| Crystal | Space group | Method | CIELAB lightness | CIELAB a* (+ red, − green) | CIELAB yellow-blue coordinate b* | Metric chroma C*_ab |
|---|---|---|---|---|---|---|
| rhombohedral Ag3Bi3InSe8 | #166 | r2SCAN+rVV10 | 77 | -3 | -2 | 4 |